Calculated properties

When the NbHF4···SiH3SiH2F product complex formed by gas-phase ligand exchange between NbF5 and Si2H6 (singlet state) is calculated with ωB97X-D3(BJ), the Si-F internuclear distance for the bond formed in going from reactants to products is 1.66 Å and the Si-F Mayer bond order (bond formed by the reaction) is 0.84.
When the reactant-side complex (MoOF4 + Si(NH2)4 → MoO(NH2)F3 + SiF(NH2)3, gas phase) (singlet; second reactant: a molecular model of an amino group; surface modeled: silicon nitride) is calculated with ωB97X-D3(BJ), the Si-F internuclear distance for the bond formed in going from reactants to products is 3.10 Å and the Si-F Mayer bond order (bond formed by the reaction) is 0.02.